Compound; Case; Theory; Remark; Result
PtCl2(CO) + Si2H6 → Pt(SiH3)2Cl2(CO) (gas phase, oxidative addition); -; CCSD(T)//ωB97X-D3(BJ); "the same calculation in ωB97M-V missed its lab check on transition metals' reaction enthalpies; a species has a lower, rearranged form"; reaction enthalpy at 298 K -175.5 kJ/mol
gas-phase reaction AlMe2(OiPr) + NH3 → AlMe(NH2)(OiPr) + CH4; -; ωB97M-V//PBE0-D3(BJ); not checked against measurements; "reaction enthalpy at 298 K -91.7 kJ/mol; Gibbs energy of reaction at 298 K and 1 bar -87 kJ/mol; Gibbs energy of reaction at 500 K and 1 bar -85 kJ/mol; Gibbs energy of reaction at 700 K and 1 bar -84 kJ/mol"
gas-phase reaction TaF4(NiPr2) → TaF4(NHiPr) + propene; -; ωB97M-V//PBE0-D3(BJ); not checked against measurements; "reaction enthalpy at 298 K 66.7 kJ/mol; Gibbs energy of reaction at 298 K and 1 bar 11 kJ/mol; Gibbs energy of reaction at 500 K and 1 bar -29 kJ/mol; Gibbs energy of reaction at 700 K and 1 bar -68 kJ/mol"
gas-phase reaction Ir(acac)(cod) → Ir(cyclo[CH2CH2CHCHCH2CHCHCH])(acac) + H; acac: acetylacetonate, cod: 1,5-cyclooctadiene; r2SCAN+rVV10//PBE0-D3(BJ); not checked against measurements; reaction enthalpy at 298 K 357.7 kJ/mol
ligand redistribution BBr3(g) + Al(CH3)3(g) → BBr2CH3(g) + Al(CH3)2Br(g); -; PW6B95-D3(BJ)//ωB97X-D3(BJ); not checked against measurements; reaction enthalpy at 298 K -123.4 kJ/mol
gas-phase reaction W(OiPr)6 → W(OH)(OiPr)5 + propene; -; r2SCAN-D4//PBE0-D3(BJ); not checked against measurements; reaction enthalpy at 298 K 81.7 kJ/mol
the gas-phase reaction SbH2(NHtBu) → SbH + tBuNH2; -; CCSD(T)//PBE0-D3(BJ); not checked against measurements; reaction enthalpy at 298 K 69.9 kJ/mol
the gas-phase reaction WO2I2 → WOI2 + O; -; ωB97M-V//PBE0-D3(BJ); "not checked against measurements; unsure, as CCSD(T) disagrees"; reaction enthalpy at 298 K 645.6 kJ/mol
vapor-phase reaction of the trimethylenemethane complex Ru(TMM)(CO)2 with Si2H6 yielding Ru(SiH3)2(TMM)(CO)2; tmm: trimethylenemethane; r2SCAN-D4//ωB97X-D3(BJ); "the same calculation in ωB97M-V missed its lab check on transition metals' reaction enthalpies; the bond is only partly broken in the product"; reaction enthalpy at 298 K -126.3 kJ/mol
protonolysis reaction B(CH3)3(g) + HCOOH(g) → B(CH3)2(OCHO)(g) + CH4(g); -; r2SCAN-D4//ωB97X-D3(BJ); -; reaction enthalpy at 298 K -110.3 kJ/mol
gas-phase protolysis SiH3N(CH3)2 + CH3OH → SiH2(N(CH3)2)(OCH3) + H2; -; PBE0-D3(BJ)//ωB97X-D3(BJ); -; reaction enthalpy at 298 K -96.8 kJ/mol
the gas-phase oxidative addition Ir(MeCp) + CH3CH2I → Ir(C2H5)(MeCp)I; -; ωB97M-V//ωB97X-D3(BJ); "this method missed its lab check on transition metals' reaction enthalpies; strong spin-orbit coupling is left out"; "reaction enthalpy at 298 K -378.8 kJ/mol; Gibbs energy of reaction at 100 °C and 1 bar -306.9 kJ/mol; Gibbs energy of reaction at 200 °C and 1 bar -286.9 kJ/mol; Gibbs energy of reaction at 300 °C and 1 bar -266.9 kJ/mol; Gibbs energy of reaction at 400 °C and 1 bar -246.9 kJ/mol"